With r2SCAN+rVV10, for one domain at 0 K, we obtain for cubic actinium oxyfluoride (space group F4̄3m) a size of the longitudinal piezoelectric coefficient d along c of 0.0 pC/N.